Calculated properties

Compound	Space group	System	Method	Remark	Result
Ti2TcSi6	C222	(021) surface	r2SCAN	-	workfunction 4.53 eV
TiFeBe$_{2}$	No. 225	-	r2SCAN	-	formation energy -0.12 eV/atom
ScRuIn	P-62m	-	r2SCAN	-	atomic volume 18.6 Å³/atom
CaLa2S2F4	I4/mmm	-	HSE06	-	calculated band gap 2.66 eV
Y$_{2}$O$_{2}$Te	No. 139	(001) surface plane	r2SCAN	may be polar	surface energy per unit area 1.63 J m-2
ScU$_{4}$N$_{5}$	No. 139	-	r2SCAN	-	formation energy -1.61 eV/atom
AuGeTe	No. 60	-	r2SCAN+D4	-	formation energy -0.11 eV/atom
KLi$_{2}$PS$_{4}$	No. 121	-	r2SCAN+rVV10	-	net spin moment 0.00 μB/atom